Simulation summary

Calculations on scission of surface-bound CCCC into surface-bound CCC and a carbon adatom on the Si termination of NiSi2(111) with rev-vdW-DF2 (remark: a much lower path may exist) yield a transition-state C–C bond length for the bond being broken of 2.29 Å, an abs(ν_imag) at the TS, rigid slab of 291 cm^-1, a net charge on the adsorbate at the saddle point (Bader partitioning) of -3.52 e and a ZPE difference between transition state and initial state of -0.07 eV. With rev-vdW-DF2//r2SCAN+rVV10, we obtain for the reaction Hf(OtBu)4 → C16H35HfO4* + H* (by C-H scission; Hf(OtBu)4 = tetrakis(tert-butoxo)hafnium) on clean Pt(111) surface (1.67 nm² periodic slab model) (remark: r2SCAN+rVV10 missed its lab check on barriers; its electronic state is in doubt) an activation energy from the adsorbed state of 0.72 eV and a transition-state energy relative to the separated reactants of -1.22 eV. Calculations on the aqueous reaction CH3C(O)OOH + H14Si9 (SMILES [SiH2]1[SiH]2[SiH2][SiH]3[SiH2][SiH]1[SiH2][SiH]3[SiH2]2) → CH3COOH + H14OSi9 (SMILES O[Si]12[SiH2][SiH]3[SiH2][SiH]([SiH2][SiH]1[SiH2]3)[SiH2]2) (1 M undissociated species in pure water, implicit solvent only) with DLPNO-CCSD(T)/CBS//B3LYP-D4 plus ωB97M-V/SMD solvation (remark: checked against only a few measurements) yield a reaction Gibbs energy ΔrG at 25 °C of -405.0 kJ mol⁻¹. Calculations on gaseous Mo(CF3)Cl5 (name: pentachloro(trifluoromethyl)molybdenum) with ωB97X-D3(BJ) yield a R_Mo–C of 2.219 Å, a shortest centre–ligand Mo–Cl bond distance of 2.227 Å, a largest Mo–Cl separation between centre and ligand of 2.349 Å, a smallest C–Mo–Cl bond angle of 72 degrees, a largest C–Mo–Cl bond angle of 151 degrees and a smallest ∠(Cl–Mo–Cl) of 79 degrees. Calculations on ZrTi2O (space group Cmmm) (r2SCAN structure, axes c < a < b) with DFT (PBEsol) yield an a-axis ρ₀λ figure of merit in the constant-mean-free-path approximation of 11.7 ×10⁻¹⁶ Ω m², a ρλ along the b axis at constant λ of 12.5 ×10⁻¹⁶ Ω m², a product of bulk resistivity and electron mean free path for current along c, with constant mean free path of 19.4 ×10⁻¹⁶ Ω m² and a resistivity times electron mean free path (same λ for all states, from the directional mean of the conductivity) of 13.8 ×10⁻¹⁶ Ω m². Calculations on a substitutional Ag atom (Ag_Co) in hcp Co (space group P6_3/mmc) with DFT (PBEsol) yield a solute local moment of 0.1 Bohr magnetons and a defect-induced change in total magnetic moment of -1.7 Bohr magnetons. Calculations on interstitial Cu in BN (space group F-43m) with G₀W₀@r2SCAN + r2SCAN relaxation energies (remark: a lower state may be missing; less sure for a partly filled d or f shell; the host's gap may be too narrow; not converged with the cell's size; not checked against measurements) yield a (+2/+1) double donor level above the valence band of 0.16 eV. With harmonic transition-state theory on r2SCAN+rVV10//rev-vdW-DF2, we obtain for the reaction MoO(OH)* → MoO* + OH* on Si-terminated Mo3Si(110) (remark: the same calculation in rev-vdW-DF2 missed its lab check on barriers) a log10(k1/s⁻¹), forward step, T = 200 °C of 4.5, a log10(k1/s⁻¹), forward step, T = 300 °C of 6.1, a log10(k1/s⁻¹), forward step, T = 400 °C of 7.2 and a log10 of the reverse rate constant in s⁻¹ at 300 °C, per site at unit coverages of 9.5. With binary-encounter-Bethe (BEB) theory on Hartree-Fock orbitals with an ωB97M-V threshold, we obtain for gaseous GeF4(thf) (name: tetrafluoro(tetrahydrofuran)germanium) (remark: not checked against measurements) a total ionization cross section at an incident electron energy of 100 eV of 16.0 Å², a total ionization cross section at an incident electron energy of 200 eV of 14.0 Å², a total ionization cross section at an incident electron energy of 500 eV of 8.89 Å² and a total ionization cross section at an incident electron energy of 1000 eV of 5.57 Å². Calculations on the aqueous cleavage of the Si-N bond of SiH(NH2)2-NHSiH3 (a cluster model of hydrogen-rich nitride or polysilazane) by F⁻ (3 extra explicit H2O, [etchant] = 1 M, associative pathway) with ωB97M-V/SMD//B3LYP-D4 (remark: this method missed its lab check; the change with temperature is unreliable; ωB97M-V's Si-N barriers are far below those from measured etch rates) yield a Gibbs free energy of activation ΔG‡ at 80 °C for the greatest climb from the reactants or any previously reached minimum of 79.8 kJ mol⁻¹ and a decadic logarithm of the Eyring–Polanyi rate per bond in s⁻¹ at 80 °C with etchant at 1 mol dm⁻³ of 1.1. Calculations on hydrolytic Si–N scission mediated by aqueous H3PO4 in a Si(NH2)3-N(SiH3)2 cluster representing silicon nitride (3 extra explicit H2O, [etchant] = 1 M, associative pathway) with r2SCAN-D4/SMD//B3LYP-D4 (remark: this method missed its lab check; the change with temperature is unreliable; probably overstates the barrier, as another protonated group would leave first; ωB97M-V's Si-N barriers are far below those from measured etch rates) yield a decadic logarithm of the Eyring–Polanyi rate per bond in s⁻¹ at 80 °C with etchant at 1 mol dm⁻³ of -0.4 and a decadic logarithm of the Eyring–Polanyi rate per bond in s⁻¹ at 160 °C with etchant at 1 mol dm⁻³ of 2.2. With r2SCAN+rVV10, we obtain for Nb,N-codoped polar orthorhombic Hf0.5Zr0.5O2 (Pca2₁) with Nb on 12.5% of cation sites and N on 6.25% of anion sites (cell and ions relaxed to zero stress, single Hf14Zr14Nb4O60N4 SQS cell) (remark: not checked against measurements) a mean optical dielectric constant of 5.35. Calculations on the reaction As (adatom) + Ge (top layer) → As (top layer) + Ge (adatom) (an adatom's exchange into the top layer) on clean Ge-terminated Si(001)-(2×1) (2.36 nm² simulation cell) with r2SCAN+rVV10 (remark: not checked against measurements) yield an E_rxn of -0.22 eV and a reaction energy to the product at the most stable site found of -0.31 eV. With DFT (r2SCAN), we obtain for cleavage fracture on a (111) plane decorated with Bi_Si substitutional defects in Si (space group Fd-3m) (Γ_Bi = 1.95 nm⁻² (1 per 4 primitive 2D cells), cell charge q = 0, cleaved between atomic planes spaced by 2.36 Å) a maximum atomic moment m_max at a rigid cleavage opening of 1.4 Å of 0.18 Bohr magnetons, a maximum atomic moment m_max at a rigid cleavage opening of 2.2 Å of 0.25 Bohr magnetons and a maximum local magnetic moment at large rigid separation of 0.26 Bohr magnetons. Calculations on an As_2O≡Ga• centre near the interface of Al2O3 on Ga-terminated GaAs(001) (0.8 Å into the GaAs from interface 1, the upper cation-terminated (001) face of GaAs against Al2O3, total charge 0, reaction: Ga-H + H′2 → Ga-H′ + HH′) with r2SCAN+rVV10 (remark: one path at one site in one model; the start was held apart, and is no minimum; not checked against measurements) yield an energy of reaction (final minus initial state) of -1.02 eV. With r2SCAN+rVV10, we obtain for a C atom (in C6H13S; bonded to 3 H and C) of reacted HexSH (split into C6H13S (on Ru) and H (on Ru)) on clean Ru(0001) surface (θ = 0.99 nm⁻²) (remark: other products may be lower) a minimum bond distance r_min(C–H) of 1.09 Å, a maximum C–H bond length of 1.10 Å, a C–C bond length of 1.52 Å and a vertical offset Δz from the highest non-H atom of the pre-adsorption surface of 3.5 Å. Calculations on the gas-phase dissociative ionization e⁻ + CH2FCN → CH2CN + F⁺ + 2 e⁻ (parent molecule: fluoroacetonitrile) with ωB97M-V//ωB97X-D3(BJ) yield an Eth (thermochemical, 0 K) of 21.64 eV. Calculations on the reaction Ti(N(CH3)2)Cl2* → Ti(N(CH3)2)Cl* + Cl* on Al-terminated Al3Ti(110) with rev-vdW-DF2 (remark: this method puts whole depositions too far uphill; the program warned about an electronic state) yield a surface reaction energy ΔE, each adsorbate in its own cell of 0.38 eV. With r2SCAN ΔSCF on r2SCAN+rVV10 geometries, we obtain for a surface Zn atom (bonded to 2 O, and to 2 Cl of the adsorbate; 0.2 Å above the adsorbate-free surface's top heavy atom) beside the adsorbed product of the step MoO2Cl* → MoO2* + Cl* (earlier: MoO2Cl2 dissociates at its bond to Cl) on unfunctionalized (10-10) face of ZnO in the wurtzite structure (θ = 0.75 nm⁻²) (remark: its lab check passed, but had no case like this; its calibration, in a metal, may not carry over; the product may have lower forms) a Zn 2p3/2 BE (vs. E_vac of the adsorbate-free surface, one-point calibration to experiment) of 1027.16 eV. With spin-polarized r2SCAN+rVV10 on geometries relaxed without spin, we obtain for an MFM capacitor at V = 0 (film: Pca21 HfO2 (001), both electrodes: MoN (0001) with Mo termination) (8 cation layers, mismatch taken up by straining the NiAs-type MoN, abrupt interfaces, no domain walls, P = 0 taken at cubic fluorite) (remark: the same calculation in HSE06 missed its lab check; the electrode is strained by up to 5.7%) an electron injection barrier at the electrode from which the polarization points away of 1.71 eV, an n-type Schottky barrier with polarisation pointing towards the interface of 2.17 eV, a p-type Schottky barrier with polarisation pointing away from the interface of 3.28 eV and a hole injection barrier at the electrode to which the polarization points of 2.82 eV. Calculations on the reaction N-H* + Ru(EtCp)2 → N-Ru(EtCp)* + EtCpH (Ru(EtCp)2 = bis(ethylcyclopentadienyl)ruthenium) at a full inhibitor layer of 2,2,6,6-tetramethyl-3,5-heptanedione (enol) (bound by Hthd + NH2* → C11H19O2* + NH3; 1.7 per nm²) on a-Si3N4 with 4.3 NH2/nm² and 4.3 NH/nm² (1.16 nm² supercell, gas pressure 10 Pa) with transition-state theory on HSE06-D3(BJ)//r2SCAN+rVV10 (remark: not checked against measurements; from a constrained structure, not a true saddle; its edge-sharing tetrahedra may be unusually reactive; one patch of a glass that a learned potential made; the final products' energy is unknown; the slab has a lower form; with estimated vibrations) yield a log10 of the net turnover frequency in s⁻¹ at 150 °C, neglecting competing reactions of -94.9, a log10 of the net turnover frequency in s⁻¹ at 250 °C, neglecting competing reactions of -77.1 and a log10 of the net turnover frequency in s⁻¹ at 350 °C, neglecting competing reactions of -64.9. With DFT (PBEsol), we obtain for vacancy-assisted diffusion of substitutional La on Al sites in 2H-AlN (path: the lowest for long-range travel within one plane, charge -3) (remark: not checked against measurements) an Em of 3.08 eV, a ΔVm (> 0 if the migration barrier rises under compression) of 1.1 Å3, a dE_m/dε for in-plane biaxial strain, (001) plane (ε > 0 in tension) of 104 meV/%, a min. dE_m/dε over orientations (uniaxial stress ∥ [100], tensile ε > 0) of -22 meV/% and a max. dE_m/dε over orientations (uniaxial stress ∥ [100], tensile ε > 0) of 74 meV/%. Calculations on the gas-phase dissociation CuCl(SMe2) → CuCl + Me2S with CCSD(T)//ωB97X-D3(BJ) (remark: not checked against measurements) yield an energy required to break the bond at T = 0 K of 1.93 eV. Calculations on the reaction O-H* + SiH(NMe2)3 → O-SiH(NMe2)2* + HNMe2 (first ligand exchange) on OH-terminated α-cristobalite SiO2(101), 4.9 single SiOH/nm² (1.63 nm² simulation cell) with r2SCAN+rVV10 yield a Bader partial charge of the reacting oxygen atom at the transition state of -1.60 e, a Bader partial charge of the reacting hydrogen atom at the transition state of 0.45 e, a Bader partial charge of the reacting silicon atom at the transition state of 3.08 e and a Bader partial charge of the reacting nitrogen atom at the transition state of -1.31 e. Calculations on β-TiCl3 (space group P63/mcm) with r2SCAN+rVV10//rev-vdW-DF2 (remark: not checked against measurements; has imaginary modes; open d shells are described poorly without a U) yield a ΔEf of -2.0 eV/atom. In the lab, TiCl3 (phase not stated) shows a formation enthalpy of -722.1 kJ/mol (298 K). With PBEsol ΔSCF on r2SCAN+rVV10 geometries, we obtain for a surface Si atom (bonded to 4 Ni and Si, and to F of the adsorbate; 0.1 Å above the adsorbate-free surface's top heavy atom; one of 3 alike) beside reacted ClF3 (split into Cl (on Si) and 3 × F (on Si)) on bare, unpassivated NiSi(010) (space group No. 62, Pnma setting, b shortest) (θ = 0.89 nm⁻²) (remark: its lab check passed, but had no case like this; the thin slab distorts; the surface is metastable, as it has a lower form; other products may be lower) a BE(Si 2p3/2) relative to the Fermi edge with single-line experimental calibration of 100.09 eV and a Si 2p3/2 CLS relative to the substrate component of 0.32 eV. With BEEF-vdW on rescaled rev-vdW-DF2 geometries, we obtain for B in place of one Ni atom 3.4 Å below the ferromagnetic Ni(100) surface (remark: the same calculation in rev-vdW-DF2 missed its lab check on pure metals) an E_sub (B from BH3(g) − 3/2 H2(g), Ni to FM bulk Ni) of -0.08 eV and a segregation energy ΔE_seg referenced to a like site 5.2 Å beneath the surface (negative values favour this site) of 0.03 eV. With DFT (r2SCAN), we obtain for BaNi2Ge2 (space group I4/mmm) (at the r2SCAN equilibrium geometry) a specific Sharvin conductance, (001) plane of 0.253 ×10¹⁵ S/m², a specific Sharvin conductance, (100) plane of 0.642 ×10¹⁵ S/m², a specific Sharvin conductance, (110) plane of 0.594 ×10¹⁵ S/m², a specific Sharvin conductance, (101) plane of 0.638 ×10¹⁵ S/m² and a specific Sharvin conductance, (111) plane of 0.595 ×10¹⁵ S/m². Calculations on an in-plane V_Se–V_Se divacancy in free-standing monolayer 1T-SnSe2 with rev-vdW-DF2 (remark: depends on the cell's size; a carrier spreads over the cell; not checked against measurements) yield a ΔEf (q = 0, solid Se reference) of 1.51 eV, a formation energy of the neutral defect under Sn-rich conditions of 0.70 eV and a formation energy of the neutral defect under Se-rich conditions of 1.51 eV. Calculations on gaseous Sb(OMe)⁻ (doublet, anion of: methoxoantimony) with ωB97X-D3(BJ) yield a R_Sb–O of 2.043 Å. With HSE06-D3(BJ)//r2SCAN+rVV10, we obtain for the reaction Cl* + H* → HCl(g) (recombinative desorption) at two neighbouring atoms of a step's edge (Si-Cl and Ge-H) on stepped Si(001)-(2×1) with nonrebonded SB steps, H-terminated except at the reaction site (4.73 nm² simulation cell) (remark: r2SCAN+rVV10 missed its lab check on barriers; a spin crossing wasn't calculated; a state with two lone dangling bonds may have a lower, spin-polarized form; its electronic state is in doubt; no saddle was found) a ΔE‡ of 2.86 eV. Calculations on scandium-doped wurtzite AlN (16.7% of cation sites) (Al40Sc8N48 SQS (one configuration), (0001) film strained biaxially by -1%, homogeneous +P to -P or reverse switching through the layered hexagonal structure) with DFT (PBEsol) (remark: the same calculation in r2SCAN+rVV10 missed its lab check; real films switch at far lower fields) yield an intrinsic coercive field from the maximum slope of the switching path, forward of 31.9 MV/cm and a backward intrinsic coercive field (maximum-slope estimate from the switching path) of 32.1 MV/cm.